Calculated properties

Compound & System & Functional & Remark & Result \\
\hline
Ti substitution for Ni at the (111) TB in MnP-type NiSi & substituting for Ni 2.5 Å from the boundary plane, one solute atom per 1.14 nm² & DFT-r2SCAN & not checked against measurements & segregation energy from a substitutional site in bulk NiSi (negative if bound) -0.43 eV \\
Cl_Si at the coincidence interface of Pnma NiSi(010) and WC-type TaN(0001) terminated by Ta & one solute atom per 1.42 nm², matched at 5:19 surface cells, rotated by 7.4°, TaN strained by 3.5% and -3% & RPBE & not checked against measurements; an idealized interface, with no sites tried inside the TaN & segregation energy from a substitutional site in bulk NiSi (negative if bound) (most stable site) -1.38 eV \\